Computed values

We ran DFT-PBEsol on Au2In2TeSe3 in C2 (remark: without LO-TO splitting) and found that its highest zone-center phonon is 218 cm-1.
We ran DFT-PBEsol on Cd₃HgTe₄ in #160 (uniaxial [1-100] strain of +0.75%) (remark: without LO-TO splitting) and found that its highest zone-center phonon is 154 cm-1.